With DFT-HSE06, we obtain for CdGePAs (I212121) an E_form of -0.16 eV/atom.